First-principles data

2D heterojunction of monolayer GaSe and polar α-In2Se3-structured monolayer Ga2Se3, 1×1 on 1×1 unit cells, polar layer strained to match, value with its dipole toward GaSe minus value with it pointing away
functional: rev-vdW-DF2 with spin-orbit coupling
remark: not checked against measurements
atom-averaged electrostatic potential shift, GaSe minus polar layer: 0.997 V